Calculated properties

compound  case  method  remark  point-defect segregation energy from bulk RuAl (negative if exothermic) [eV]
diffusion of the interstitial N along the coincidence interface of RuAl(110) with N-terminated TiN(111)  13:21 supercell match, relative rotation 11.3°, with the strain (1.7% and -1.2%) applied to TiN  RPBE  the same calculation in r2SCAN missed its lab check; an idealized interface  -0.20
diffusion of the interstitial H along the Σ3 (112)[1-10] symmetric tilt grain boundary in CsCl-type RuAl  -  r²SCAN  not checked against measurements  -0.28